First-principles data

PF3/MoSi2(110) (tetragonal phase, Mo/Si-terminated) / rev-vdW-DF2 / shortest bond from adsorbate P to surface Mo: 2.35 Å / F-P bond length within the adsorbate: 1.59 Å